Simulation summary

Ga2O3-MgO glass (molar ratio 77:23); r2SCAN with HSE06's shift (remark: a learned potential made the glass); refractive index at 633 nm: 1.870